First-principles data

## ZrO2 in the polar orthorhombic Pca2_1 structure with Se substituted on 3.12% of the anion sites, stress-free, Zr32O62Se2 cell
r²SCAN+rVV10 results
average QTAIM atomic charge of Zr: 2.66 e
average QTAIM atomic charge of O: -1.34 e
average QTAIM atomic charge of Se: -1.02 e

## monoclinic (P21/c) ZrO2 with S on 1.56% of the anion sites, stress-free, Zr32O63S cell
r²SCAN+rVV10 results
average QTAIM atomic charge of Zr: 2.67 e
average QTAIM atomic charge of O: -1.34 e
average QTAIM atomic charge of S: -1.14 e